Simulation summary

At the PET-OMAD-S (machine-learned potential) level, ordered Mg0.25Zn0.75O in P3m1 (+2% biaxial strain in the (0001) plane) shows a volume per atom of 12 Å³ per atom. According to PBEsol, Si-II (+1% biaxial strain in the (001) plane) has a lowest zone-center optical phonon frequency (negative if imaginary) of 119.8 cm^-1. At the PBEsol level, Ca2Cd3As3 in P4mm (on the lattice of Ca2In3As3) shows a mean nearest-neighbor separation of 2.958 Å and an average distance from the Cd site to its 12 nearest neighbors of 3.207 Å. At the PET-OMat-S (machine-learned potential) level, Cu2ZnGeTe4 in I-42m (+3% uniaxial strain along [001], other dimensions held) shows a strain-induced change in total energy of 4.978 meV per atom and a uniaxial normal stress (compression negative) of 1.875 GPa. According to rigid-ion Morse (force field), Ba2ZrTiO6 in P4mm (-1% biaxial strain in the (110) plane) (remark: doubtful; without LO-TO splitting) has a highest Γ-point phonon frequency of 915 cm^-1. According to SevenNet-l3i5 (machine-learned potential), Hf2TiO6 in P-3m1 has a volume per atom of 10 Å³ per atom. At the PBE level, PdNi in R-3m (+0.75% biaxial strain in the (0001) plane) shows a volume per atom of 13 Å³ per atom. According to PBE+D3, Al3P2Sb in P3m1 has a volume per atom of 23 Å³ per atom.